First-principles data

* RuCuAg (I4mm), neutral C interstitial, 27-atom cell, from the pure elements: DFT (PBEsol) formation enthalpy 3.6 eV
* In<sub>3</sub>Ga<sub>2</sub>P<sub>3</sub>Sb<sub>2</sub> (Cm), neutral In antisite on the Ga site (InGa) (site 1 of 2), relative to the pure elements, supercell of 30 atoms: revPBE (remark: doubtful: it includes the strain energy of another functional's geometry) formation enthalpy 0.0 eV
* LiO (P-62m), neutral Li vacancy (site 2 of 2), 36-atom cell, Li-rich: WC formation enthalpy 3.4 eV
* Ga<sub>3</sub>Al<sub>3</sub>N<sub>5</sub>P (P3m1), neutral P antisite on the N site (PN) (site 1 of 5), relative to the pure elements, supercell of 36 atoms: PET-OMAD-S (machine-learned potential) formation enthalpy 2.6 eV
* MgI<sub>2</sub>O<sub>6</sub> (P3), neutral native I interstitial (I<sub>i</sub>), relative to the pure elements, supercell of 27 atoms: PBE+D3(BJ) (remark: doubtful) formation enthalpy 3.7 eV
* AlGaO<sub>3</sub> (R3c), neutral Al monovacancy (VAl), relative to the pure elements, supercell of 40 atoms: SevenNet-l3i5 (machine-learned potential) formation enthalpy 11.6 eV
* InGaO<sub>3</sub> (Cm), neutral In monovacancy (VIn) (4-fold site), relative to the pure elements, supercell of 30 atoms: SevenNet-l3i5 (machine-learned potential) formation enthalpy 7.4 eV
* HfSnGe<sub>2</sub>O<sub>8</sub> (I-4), neutral H interstitial (H<sub>i</sub>), relative to the pure elements, supercell of 24 atoms: DFT (PBE) formation enthalpy 1.5 eV
* RuRhAl<sub>2</sub> (Pm), neutral Rh monovacancy (VRh) (site 1 of 3), relative to the pure elements, supercell of 24 atoms: DFT (PBE) formation enthalpy 2.6 eV
* Sb<sub>2</sub>STe<sub>2</sub> (R3m), neutral S antisite on the Sb site (SSb) (3-fold site), relative to the pure elements, supercell of 35 atoms: r2SCAN+D3(BJ) (remark: doubtful: it includes the strain energy of another functional's geometry) formation enthalpy 1.5 eV
* Al<sub>2</sub>Pd<sub>3</sub> (I4/mmm), neutral Al monovacancy (VAl), Al-rich case, periodic cell with 25 atoms: MACE-MPA-0 (machine-learned potential) formation enthalpy 2.2 eV
* MgInAlO<sub>4</sub> (Imma), neutral Mg monovacancy (VMg), relative to the pure elements, supercell of 28 atoms: DFT (r2SCAN) formation enthalpy 9.0 eV
* MgSiP2O8 (Amm2), neutral P vacancy (site 1 of 2), 24-atom cell, from the pure elements: DFT (PBEsol) (remark: doubtful) formation enthalpy 9.5 eV
* Al2Se2ClBr (Pmm2), neutral Se-on-Cl antisite, under -1.2% of biaxial strain in the (001) plane (on the ordered crystal's own axes), 24-atom cell, from the pure elements: MACE-MPA-0+D3(BJ) (machine-learned potential) formation enthalpy 1.9 eV
* MgCd<sub>2</sub>Zn<sub>3</sub>O<sub>6</sub> (Cm), neutral Cd antisite on the Zn site (CdZn) (site 1 of 3), relative to the pure elements, supercell of 36 atoms: r2SCAN+rVV10 formation enthalpy 1.1 eV
* V<sub>2</sub>TaMoC<sub>4</sub> (C2/m), neutral Mo monovacancy (v<sub>Mo</sub>), relative to the pure elements, supercell of 32 atoms: PET-OMAD-S (machine-learned potential) formation enthalpy 2.8 eV